Compound	Space group	System	experimental value	Method	Result
ecandrewsite (O$_3$TiZn)	-	+3% biaxial (0001) strain at constant perpendicular cell length	unstrained O3TiZn (R-3): band gap 3.06 eV	HSEsol	theoretical smallest valence-to-conduction band gap at the same k-point 4.691 eV
Cu$_2$HfSe$_3$	C2/m, no. 12	-	-	HSE06	theoretical smallest valence-to-conduction band gap at the same k-point 1.623 eV
Na$_2$O	Fd-3m, no. 227	biaxial ε$_∥$ = +1%, (111) plane	-	r2SCAN0	theoretical smallest valence-to-conduction band gap at the same k-point 3.201 eV; total energy per atom referenced to zero strain 0.675 meV per atom; average of the two in-plane principal stresses (tension taken as positive) 0.224 GPa
Al$_7$As$_6$GaP$_2$	Pmm2, no. 25	-	-	SCAN0	theoretical smallest valence-to-conduction band gap at the same k-point 2.945 eV